GaAlGeSiAs$_{2}$ in P6$_{3}$mc, No. 186; HSE06 with spin-orbit coupling where it matters, at 300 K; density of states effective mass for electrons m$_{de}$ with the HSE06 hybrid functional 2.17 m₀
BeZnC in F$\bar{4}$3m, No. 216; HSE06 with spin-orbit coupling where it matters, at 300 K; density of states effective mass for electrons m$_{de}$ with the HSE06 hybrid functional 0.76 m₀
ScAsSe$_{2}$S in P6$_{3}$/m, No. 176, carriers: electrons; HSE06 with spin-orbit coupling where it matters, at 300 K; density of states effective mass for electrons m$_{de}$ with the HSE06 hybrid functional 1.88 m₀
BePt$_{2}$S$_{3}$ in I$\bar{4}$m2, No. 119, carriers: both; HSE06 with spin-orbit coupling where it matters, at 300 K; density of states effective mass for electrons m$_{de}$ with the HSE06 hybrid functional 0.70 m₀; HSE06 density-of-states hole mass m$_{dh}$ 2.03 m₀